DFT results

Task: estimate the MACE-MPA-0+D3(BJ) (machine-learned potential) result for LaAlTe3 (space group P3m1, trigonal).
Answer: lowest zone-center optical phonon frequency (negative if imaginary) 31.31 cm^-1

Q: What does LDA (VWN) give for Mn2HgCd (space group Fm-3m, cubic)?
A: The calculated band gap is 0.00 eV.

Task: estimate the PBE+D3(BJ) result for Al2SeS (space group P-6m2, hexagonal) (+3% (0001) biaxial strain).
Answer: hole eff. mass (directional harmonic avg.) 0.488 mₑ, E_strain 14.89 meV per atom and average in-plane stress (tensile positive) 3.361 GPa

Q: What does r²SCAN give for AuIn (space group P-3m1)?
A: The average DOS within approximately ±0.2 eV of the Fermi level is 0.371 states/eV per atom.